First-principles data

compound & space group & theory & V/N [Å³/atom] \\
\hline
thorium osmium germanide ThOsGe₂ & Cmcm, no. 63 & DFT (r2SCAN) & 20.3 \\
InGa₂AsTe₃ & Cm, no. 8 & r²SCAN+rVV10 & 30.1 \\
calcium aluminum phosphide CaAl₂P₂ & R-3m, no. 166 & DFT (r2SCAN) & 21.4 \\
zirconium rhodium phosphide ZrRhP & Pnma, no. 62 & DFT (r2SCAN) & 15.3 \\
Cs2GeTeS2 & C2/m & r²SCAN+rVV10 & 36.7 \\
CdSn4Te5 & P3m1 & r²SCAN+rVV10 & 32.9 \\
PdAu₂ intermetallic & C2/m, no. 12 & DFT (r2SCAN) & 16.7 \\
Sr2(SeO3)(TeO3) & P21/m & DFT (r2SCAN) & 16.1 \\
cesium aluminum chloride Cs₃AlCl₆ & Fm-3m, no. 225 & hybrid DFT (HSE06) & 34.9 \\
GaRh3O6 & R3 & DFT (r2SCAN) & 10.4 \\
Hg3Br2 & C2/m & r²SCAN+rVV10 & 28.5 \\
CdSiTeO₆ & P312, no. 149 & hybrid DFT (HSE06) & 11.4 \\